Computed values

LiErO2 [I41/amd] by HSE06 => largest spin moment on one atom 2.955 μB
NbTiAl10 [P312], Sn replacing Al (Sn_{Al}) (site 2 of 5), substitution level 1/30 by PBEsol => density of states within about 0.4 eV of the Fermi level 0.576 states/eV per atom